- NH2NH adsorbed on Ir(111) precovered with 1.9 (MeCp) per nm², 1.61 nm² cell: optB88-vdW//rev-vdW-DF2 (remark: the same calculation in rev-vdW-DF2 missed its lab check on clean surfaces; the clean surface's cell may differ in width) adsorption energy relative to that on the clean surface (positive = destabilized) 0.49 eV
- gaseous SiCl3(NHtBu)⁻, doublet, anion of: (tert-butylamino)trichlorosilane: ωB97X-D3(BJ) highest Hirshfeld-partitioned spin population at a single Cl center 0.18, Hirshfeld spin population on the tert-butylamido ligand 0.04
- a-InZnO (In:Zn = 1:1), O atom (bonded to 2 In and 2 Zn; 2.54 Å from the defect) at an O vacancy holding one H (charge +1; as H on metal; the missing O was bonded to 4 In; nearest metals In at 2.1 Å, In at 2.2 Å, In at 2.2 Å, In at 2.4 Å and Zn at 3.5 Å): r²SCAN (remark: not checked against measurements; a learned potential made the glass; without the cell's charged background, about 0.2 eV higher per unit of positive charge; with the core hole its sign may differ) initial-state O 1s core-level binding energy shift relative to the O average in the defect-free film 0.38 eV, initial-state ΔBE(O 1s) vs. the same atom without the defect 0.26 eV
- a free-standing (100) film of 8 cation layers cut from rock salt (Fm-3m) MgO, in-plane lattice relaxed, with areas as cut, bare: one-shot HSE06 on r2SCAN+rVV10 orbitals and geometries (remark: not checked against measurements; the k-mesh can miss a band edge) Eea relative to the bulk conduction-band edge (mean of both sides) -0.42 eV
- the gas-phase abstraction SiBr4 + SiCl3 → SiBr3 + SiBrCl3: r2SCAN-D4//ωB97X-D3(BJ) (remark: the same calculation in ωB97M-V missed its lab check on activation energies) enthalpy barrier at 298 K with respect to the free reactants on the doublet potential energy surface 14.9 kJ mol⁻¹
- bare α-Al2O3 (0001) substrate, C atom (bonded to 3 H and Si; one of 3 alike) of intact adsorbed SiMe3(NMe2), adsorbed at a surface density of 0.73 × 10¹⁴ per cm²: r2SCAN on r2SCAN+rVV10 geometries Bader charge on C in the ground state -0.78 e, Q_Bader of C (final state, incl. core-hole charge) -1.43 e, number of electrons gained by the adsorbate on core-hole formation from Bader analysis, which overestimates the charge transfer 0.07, range of initial-state C 1s core-level shifts among like atoms (max − min) 0.40 eV
- half-monolayer (2×1) phase of O in triply coordinated sites on Mo(110), N atom (bonded to 3 H, and to Mo of the surface) of intact adsorbed NH3, adsorbed at a surface density of 0.89 × 10¹⁴ per cm²: PBEsol ΔSCF on r2SCAN+rVV10 geometries N 1s core-level binding energy (CLBE, Fermi-level reference, aligned to one measured peak) 400.22 eV
- baddeleyite-type HfO2, C_{O}, on O bonded to 3 Hf at 2.08 Å on average, magnetization 0 μB per cell at charge +4 and 1 μB per cell at charge +3, not the lowest-energy form at charge +4: DD-r2SCAN (remark: it has rearranged away from the named sites; the host also self-traps holes; such barriers missed their lab check, and real ones can be far lower) height of the crossing point above the initial-state minimum in the configuration coordinate diagram, hole capture at q = +3 0.35 eV, hole capture barrier from Marcus theory (initial charge state +3) 0.31 eV